Computed values

With DFT (LDA), we obtain for orthorhombic CaMgPd2O6 (Amm2) (remark: doubtful) a hole effective mass (harmonic mean over directions) of 2.242 m0.